crystal, symmetry, system, functional, result
(101) Sn4Pt surface, P4/nbm, t_film = 8.5 Å, DFT (PBEsol), density of states within about 0.2 eV of the Fermi energy 0.392 states/eV per atom
Mg2Cd5ZnS8, Cm, "neutral Mg interstitial, 32-atom cell, from the pure elements", DFT (r2SCAN), energy of formation 1.59 eV